Computed values

The reaction Si(nPr)(OMe)3 → C6H15O3Si* + H* (by C-H scission, with the H going to the surface's N; Si(nPr)(OMe)3 = trimethoxy(propyl)silane) on clean c-TaN(100), distorted (surface cell area 1.54 nm²) was studied in r2SCAN+rVV10 (remark: not checked against measurements; a structure isn't fully relaxed; the ideal slab's distortion is peculiar to this cell), where its energy of the adsorbed products relative to the separated reactants equals -2.79 eV.
The reaction Hf(NMe2)4 → HfC8H24N4(H)* (in which the surface's O-H bond parts, with what it took from the surface in brackets; Hf(NMe2)4 = tetrakis(dimethylamido)hafnium) at a full inhibitor layer of (3-aminopropyl)triethoxysilane (bound by APTES + H* → SiC7H18NO2* + C2H6O; 1.7 per nm²), less one molecule per cell, on amorphous HfO2 with 6.7 OH per nm² (1.19 nm² cell) was studied in r2SCAN+rVV10 (remark: not checked against measurements; from a constrained structure, not a true saddle; one patch of a glass that a learned potential made; the reference layer relaxed to a lower form), where its saddle-point energy relative to the isolated reactants equals -1.11 eV and its activation energy E$_{a}$ referenced to the adsorbed state equals 0.35 eV.
Within transition-state theory on ωB97M-V//r2SCAN+rVV10, the reaction [C6H5O]* + HfCl4 → Cl* + [C6H5O]HfCl3 at a full inhibitor layer of phenol (bound by phenol → C6H5O* + H*; 1.7 per nm²), less one molecule per cell, on amorphous Si$_{3}$N$_{4}$ with 4.3×10¹⁴ cm⁻² NH$_{2}$ and 4.3×10¹⁴ cm⁻² NH (supercell area 1.16 nm², p$_{gas}$ = 10 Pa) (remark: not checked against measurements; an unconfirmed saddle; its edge-sharing tetrahedra may be unusually reactive; one patch of a glass that a learned potential made; the slab has a lower form; with estimated vibrations) is found to have a base-10 logarithm of the unimolecular rate constant from the adsorbed state in s⁻¹ at 250 °C of -8.8.
H2 adsorbed on TiN(111) with a complete layer of O on the next layer's N sites and H on every third O, carrying the product of O-H* + WF$_{6}$ → O-WF$_{5}$* + HF (surface cell area 0.93 nm²) was studied in optB88-vdW//r2SCAN+rVV10 (remark: not checked against measurements), where its energy of molecular adsorption, with negative values meaning bound equals -0.13 eV.
HfCl4 adsorbed on a full inhibitor layer of 1,3-diisopropylimidazol-2-ylidene (bound by IiPr → C9H15N2* + ½ H2; 1.9 per nm²), less one molecule per cell, on bare Ru(0001) slab (surface cell area 1.57 nm²) was studied in r2SCAN+rVV10 (remark: not checked against measurements), where its energy of molecular adsorption, with negative values meaning bound equals -3.26 eV.
The reaction TiI4 → TiI3* + I* at a full inhibitor layer of butanethiol (bound by BuSH → C4H9S* + ½ H2; 6.1 per nm²), less one molecule per cell, on bare Cu(111) slab (surface cell area 1.48 nm²) was studied in r2SCAN+rVV10 (remark: not checked against measurements; an inhibitor lifts off the surface, over an unknown barrier; from a constrained structure, not a true saddle; includes a rearrangement of the surface; other bonds change too; the inhibitors move aside, over an unknown barrier; the top may be a constrained point on the way into the layer), where its saddle-point energy relative to the isolated reactants equals 0.67 eV and its transition-state energy difference between the inhibited and uninhibited surfaces (inhibited − uninhibited, each at its best site) equals 3.71 eV.
Within transition-state theory on r2SCAN+rVV10, the reaction Ru(EtCp)2 → C14H17Ru* + H* (by C-H scission; Ru(EtCp)2 = bis(ethylcyclopentadienyl)ruthenium) at a full inhibitor layer of bis(dimethylamino)dimethylsilane (bound by SiMe2(NMe2)2 + H* → SiC4H12N* + C2H7N; 2.0 per nm²), less one molecule per cell, on amorphous MoO$_{3}$, OH coverage 4.1 nm⁻² (native MoOx model) (supercell area 1.46 nm², p$_{gas}$ = 10 Pa) (remark: not checked against measurements; from a constrained structure, not a true saddle; one patch of a glass that a learned potential made; the adsorbed precursor is ionized, so this holds only at about one per cell; the product can fall back, so it assumes a further step that takes 1 s; with estimated vibrations) is found to have a log10 of the net turnover frequency in s⁻¹ at 150 °C, neglecting competing reactions of -5.9, a log10 of the net turnover frequency in s⁻¹ at 250 °C, neglecting competing reactions of -7.4 and a log10 of the net turnover frequency in s⁻¹ at 350 °C, neglecting competing reactions of -8.4.
Within optB88-vdW//r2SCAN+rVV10, the reaction O-H* + WOCl4 → O-WOCl3* + HCl at a full inhibitor layer of aniline (bound by aniline + OH* → C6H6N* + H2O; 4.5 per nm²), less one molecule per cell, on a-Al$_{2}$O$_{3}$ with a surface OH coverage of 7.2 per nm² (surface cell area 1.11 nm²) (remark: not checked against measurements; from a constrained structure, not a true saddle; one patch of a glass that a learned potential made; the slab has a lower form; the true top may be higher) is found to have a saddle-point energy relative to the isolated reactants of 1.19 eV, an activation energy E$_{a}$ referenced to the adsorbed state of 2.10 eV and a transition-state energy difference between the inhibited and uninhibited surfaces (inhibited − uninhibited, each at its best site) of 2.49 eV.
Dicarbonyl(methylcyclopentadienyl)(nitrosyl)molybdenum adsorbed on native oxide of tungsten, modeled as amorphous WO$_{3}$ with 4.1 OH per nm² (surface cell area 1.46 nm²) was studied in transition-state theory on rev-vdW-DF2//r2SCAN+rVV10 (remark: not checked against measurements; one patch of a glass that a learned potential made), where its activation energy for molecular desorption from the Arrhenius equation at 250 °C equals 0.64 eV, its log10 of the molecular desorption rate constant in s⁻¹ at 150 °C equals 10.3, its log10 of the molecular desorption rate constant in s⁻¹ at 250 °C equals 11.8 and its log10 of the molecular desorption rate constant in s⁻¹ at 350 °C equals 12.8.
H2 adsorbed on Si(100)-(2×1), with one H on each dimer atom, carrying the product of RuO4 → RuO3* + O* (with further changes of bonds, opening one of the surface's Si-Si bonds, with one of its O inserted into a bond of the surface) (surface cell area 1.18 nm²) was studied in transition-state theory on r2SCAN+rVV10 (remark: not checked against measurements; the precursor's own reaction is doubtful; the reference surface relaxed to a lower form), where its log10 of the prefactor of molecular desorption in s⁻¹ at 250 °C equals 12.5, its log10 of the molecular desorption rate constant in s⁻¹ at 150 °C equals 12.7, its log10 of the molecular desorption rate constant in s⁻¹ at 250 °C equals 12.7, its log10 of the molecular desorption rate constant in s⁻¹ at 350 °C equals 12.6 and its log10 of the molecular desorption rate constant in s⁻¹ at 450 °C equals 12.6.
The reaction [C5H14NSi]* + Ru(EtCp)2 → EtCp* + [C5H14NSi]Ru(EtCp)* (Ru(EtCp)2 = bis(ethylcyclopentadienyl)ruthenium) at a full inhibitor layer of (dimethylamino)trimethylsilane (bound by SiMe3(NMe2) → SiC5H14N* + ½ H2; 2.0 per nm²) on bare Rh(111) slab (surface cell area 0.99 nm²) was studied in rev-vdW-DF2//r2SCAN+rVV10 (remark: not checked against measurements; crowded by its periodic images; from a constrained structure, not a true saddle; its electronic state is in doubt; r2SCAN+rVV10's magnetism here may be an artefact), where its activation energy E$_{a}$ referenced to the adsorbed state equals 6.21 eV.
Within transition-state theory on r2SCAN+rVV10, the reaction MoO2Cl2 → MoO2Cl* + Cl* at a full inhibitor layer of aniline (bound by aniline → C6H6N* + ½ H2; 4.3 per nm²) on bare (110) face of NiAl (supercell area 0.92 nm², p$_{gas}$ = 10 Pa) (remark: not checked against measurements; from a constrained structure, not a true saddle; the inhibitors move aside, over an unknown barrier; the top may be a constrained point on the way into the layer; with estimated vibrations) is found to have a base-10 logarithm of the Arrhenius A factor for reaction from the adsorbed precursor state in s⁻¹ at 400 °C of 12.2 and a base-10 logarithm of the unimolecular rate constant from the adsorbed state in s⁻¹ at 400 °C of 1.6.